Computed values

bixbyite In2O3 (Ia-3), Ga on In's site, charge +1, spin 1/2, on the In site with 6 O at a mean 2.18 Å, about C1 symmetry, nucleus: In with 5 O at 2.09 to 2.19 Å, 2.54 Å from the atom with the most spin | PBEsol on HSE06 geometries (remark: the isotropic part lacks core polarization) | A_iso(¹¹⁵In) -121 MHz | ¹¹⁵In anisotropic HF coupling A_aniso (A∥ = A_iso + 2A_aniso) -0.39 MHz
InGaZnO4 (P2/m), gallium-site osmium (Os(Ga)), Ga and Zn ordered in rows, charge +3, spin 1, about Cs symmetry, nucleus: In with 6 O at 2.14 to 2.39 Å, 3.72 Å from the atom with the most spin | r2SCAN on HSE06 geometries (remark: the isotropic part lacks core polarization) | A_iso(¹¹⁵In) -0.88 MHz | ¹¹⁵In anisotropic HF coupling A_aniso (A∥ = A_iso + 2A_aniso) 1.91 MHz